Calculated properties

PET-OMAD-S (machine-learned potential) run on C2 Ge2 Si3 Sn1 [Cm, #8], -1% biaxial strain in the (010) plane finished: strain-induced change in total energy = 0.892 meV per atom, mean in-plane stress (negative in compression) = -1.632 GPa